Simulation summary

Calculations on InGa3Sb3As in Pmn21 with r2SCAN+rVV10 yield an energy above competing phases of 36 meV/atom.